First-principles data

As measured, HgAl2Se4 (Fd-3m) has a density of 6.06 g/cm³ (spinel, metastable high-pressure phase, X-ray density). We ran r2SCAN+rVV10 on HgAl2Se4 (space group Fd-3m) and found that its volumetric mass density is 5.94 g/cm3, its energy above the lowest-energy combination of other phases is 38 meV/atom and its energy of cohesion is 3.50 eV/atom.

When tetragonal GdIr2Ge2 (space group P4/nmm, No. 129) is calculated with DFT (r2SCAN), the atomic volume is 17.9 Å³ per atom.

When orthorhombic ZrSe2S (space group Pnma, No. 62) is calculated with DFT (r2SCAN), the r2SCAN electronic dielectric constant is 8.30.

We ran r2SCAN+rVV10 on orthorhombic LuZnScTe4 (space group Imma, No. 74) and found that its atomic volume is 30.6 Å³ per atom.

We ran hybrid DFT (HSE06) on hexagonal SrB2O3F2 (space group P63cm, No. 185) and found that its total magnetic moment per atom is 0.00 Bohr magnetons per atom.

When orthorhombic Ru3O5F (space group Cmmm, No. 65) is calculated with DFT-PBE, the volumetric mass density is 6.80 g/cm3, the energy above the lowest-energy combination of other phases is 33 meV/atom, the energy of cohesion is 5.17 eV/atom and the density of states at the Fermi energy is 0.43 per eV per atom.

In experiments on Ag3SI (β, Pm-3m), the density is 6.86 g/cm³ (single crystal, measured density). We ran DFT (r2SCAN) on γ-Ag3SI and found that its volumetric mass density is 6.78 g/cm3, its energy above the lowest-energy combination of other phases is 31 meV/atom and its energy of cohesion is 2.73 eV/atom.

We ran r2SCAN+U on tetragonal TlCoO2 (space group I-42d, No. 122) and found that its formation energy is -0.93 eV/atom.

When monoclinic GeSi2O6 (space group C2, No. 5) is calculated with DFT (r2SCAN), the total magnetic moment per atom is 0.00 Bohr magnetons per atom.

Experimentally, Li2SO4·H2O (P21) has a formation enthalpy of -414.2 kcal/mol for Li2SO4(H2O) (298 K). We ran r2SCAN+rVV10 on monoclinic Li2SO4·H2O (space group P21, No. 4) and found that its formation energy is -1.78 eV/atom.

In the lab, RbMnCl3 (P63/mmc) shows a formation enthalpy of -224.7 kcal/mol (hexagonal, hexagonal BaTiO3 type, 298 K, solution calorimetry). We ran r2SCAN+U+rVV10 on hexagonal RbMnCl3 and found that its formation energy is -1.93 eV/atom.

When Au2Be (space group I4/mmm) is calculated with DFT (r2SCAN), the G is 30 GPa and the Young's modulus E is 85 GPa.

We ran r2SCAN+rVV10 on orthorhombic Ba2Ag2ZnO2Se2 (space group Cmce, No. 64) and found that its volumetric mass density is 6.84 g/cm3, its energy above the lowest-energy combination of other phases is 9 meV/atom and its energy of cohesion is 4.26 eV/atom.

We ran r2SCAN+rVV10 on trigonal Si4BC4S (space group P-3m1, No. 164) and found that its formation energy is -0.34 eV/atom.

When triclinic Li2MnSiO4 (space group P1, No. 1) (transition: Curie) is calculated with r2SCAN linear response, mean field, the linear-response mean-field estimate of the Curie point is 199 K.

We ran DFT-PBE on orthorhombic V2FeSi6 (space group C222, No. 21) and found that its volumetric mass density is 4.90 g/cm3, its energy above the lowest-energy combination of other phases is 65 meV/atom and its energy of cohesion is 5.19 eV/atom.